DFT results

Formula & Symmetry & Functional & Result \\
\hline
Co$_{5}$O$_{8}$ & P$\bar{3}$m1 & r²SCAN+U+rVV10 & D$_{calc}$ 5.66 g/cm³; E$_{hull}$ (compound itself excluded from the hull) 126 meV/atom \\
HgMnTe3O12 & P2 & r²SCAN+U & D$_{calc}$ 5.95 g/cm³ \\
Sr$_{2}$MgSbO$_{5}$F(101) surface & Pc & DFT (r2SCAN) & surface energy per unit area 1.2 J/m^2 \\
Tl$_{2}$GeO$_{3}$ & P6$_{3}$/mmc & HSEsol & calculated E$_{g}$^dir 2.20 eV; calculated SOC-corrected band gap 2.04 eV; D$_{calc}$ 7.25 g/cm³; E$_{hull}$ (compound itself excluded from the hull) 51 meV/atom \\
Na$_{3}$H$_{5}$Se$_{4}$O$_{16}$ & P$\bar{1}$ & DFT (r2SCAN) & bulk modulus 25 GPa \\
ZrV$_{26}$(110) surface & Im$\bar{3}$m & DFT (r2SCAN) & surface energy per unit area 2.4 J/m^2 \\
Cu16Cd8Sn7MoTe24Se7F & Cm & r²SCAN+rVV10 & atomic volume 28 Å^3/atom \\
HfGeAs & P4/nmm & DFT (r2SCAN) & bulk modulus 122 GPa \\